Computed values

[HSE06] AgIn0.233Rh0.767O2 (R-3m, No. 166), disordered solid solution: calculated energy gap including spin-orbit interaction = 2.44 eV, calculated lowest direct bandgap = 2.88 eV, calculated band-gap bowing = 0.35 eV
[r2SCAN with HSE06 band edges] tellurium trioxide (R-3c, No. 167), Nb_{Te} center: zero-phonon line energy E_ZPL for capture of an electron by the defect with charge 0 = 1.75 eV, structural relaxation energy after a defect of charge 0 captures an electron = 1.06 eV, average vibrational quantum for electron capture by a centre of charge 0 = 56 meV, lower bound on the HR factor for electron capture at charge 0 = 19.0, classical electron capture barrier for charge state 0 = 0.11 eV, PL band maximum ħω_max for radiative capture of a CBM electron in charge state 0 = 0.69 eV
[r2SCAN] CsCl-type TiRh(100) slab, top layer half a layer of Ti, then Rh: shift of the outer Ti atoms toward the vacuum, relative to the slab midplane = -0.28 Å
[r2SCAN with HSE06 band edges] tritin tetroxide (P4_2/mbc, No. 135), H_{i} center, at the defect's most favorable μ limit: formation energy with the Fermi level at midgap = 1.35 eV
[PBE0] α-Al2O3 (R-3c), Y on Al's site next to interstitial O: binding energy Eb for (Y_{Al}–O_{i})^•• from Y_{Al}^• + O_{i}^• (positive if bound) = 0.43 eV, binding energy Eb for (Y_{Al}–O_{i})^• from Y_{Al}^× + O_{i}^• (positive if bound) = 0.60 eV, binding energy Eb for (Y_{Al}–O_{i})^× from Y_{Al}^× + O_{i}^× (positive if bound) = 0.64 eV
[r2SCAN] Y4RhAl(100) slab (F-43m, No. 216), top layer 2 Rh, then 2 Y: E_vac − EF = 3.37 eV
[r2SCAN] BaSr2O3(010) slab (Immm, No. 71), top layer BaSr2O3, then BaSr2O3: surface energy = 0.51 J/m^2
[r2SCAN+rVV10] La5Bi3(0001) slab (P6_3/mcm, No. 193), top layer half a layer of La, then La3Bi3: mean of the two principal surface stresses (tension positive) = 0.9 N/m
[r2SCAN with HSE06 band edges] ilmenite-type ZnSnO3 (R-3), Li on Zn's site, in the growth that favours it most (remark: further charges may be stable): formation energy with the Fermi level at midgap = 1.22 eV
[r2SCAN] B19 MoIr(001) slab, top layer Ir, then Mo: E_vac − EF = 5.02 eV
[HSE06] gallium arsenide, Li_{i}-N_{As} complex (remark: the host may rearrange around N_As–Li_i(-1); shallow levels aren't counted): lowest stable charge state = -1 e
[r2SCAN] hexagonal close-packed zirconium(0001) slab, top layer Zr, then Zr: E_vac − EF = 4.24 eV [measured: Zr (P63/mmc): work function 4.05 eV (thermionic)]